Calculated properties

According to vdW-DF-cx, RuSn₂ (100) (I4/mcm, no. 140) (15.9 Å thick film) has a DOS near EF (about ±0.2 eV) of 0.723 states/eV per atom.